First-principles data

[PBE] orthorhombic TiNbGe4 (space group F222), at 20 GPa: average DOS within approximately ±0.2 eV of the Fermi level = 0.283 states/eV per atom